Formula, Symmetry, System, Method, Result
CuPt-ordered GaP0.5As0.5, R3m, +0.75% biaxial strain in the (11-20) plane, GFN1-xTB (tight binding), elastic strain energy 1.001 meV per atom; half-trace of the in-plane stress tensor (compression negative) 0.930 GPa
orthorhombic tungsten molybdenum oxide W2MoO9, Cmmm, +1.5% shear strain between [100] and [010], PW91, elastic strain energy 2.717 meV per atom; σ_shear 4.110 GPa
GeSiO4, C2, +3% uniaxial strain along [001], CHGNet 0.3.0 (machine-learned potential), elastic strain energy 0.159 meV per atom; uniaxial stress (tension positive) 0.237 GPa
hexagonal gallium aluminum nitride Ga2AlN3, P63mc, +3.38% shear strain between [0001] and [11-20], PET-MAD-S 1.6 (machine-learned potential), elastic strain energy 3.982 meV per atom; σ_shear 3.393 GPa
trigonal Zr3CN2, P-3m1, +1.5% uniaxial strain along [1-100], MACE-MPA-0 (machine-learned potential), elastic strain energy 3.355 meV per atom; uniaxial stress (tension positive) 5.697 GPa
GeBi2Sb2Se7, P3m1, -1% biaxial strain in the (0001) plane, LDA, elastic strain energy 1.682 meV per atom; half-trace of the in-plane stress tensor (compression negative) -1.059 GPa
monoclinic magnesium zinc oxide MgZn2O3, Cc, -1.5% uniaxial strain along [001], rigid-ion Morse (force field), elastic strain energy 0.766 meV per atom; uniaxial stress (tension positive) -1.380 GPa
orthorhombic La-Mn-Co compound LaMnCo, Imma, -1.5% biaxial strain in the (001) plane, PET-OMat-S (machine-learned potential), elastic strain energy 2.481 meV per atom; half-trace of the in-plane stress tensor (compression negative) -1.629 GPa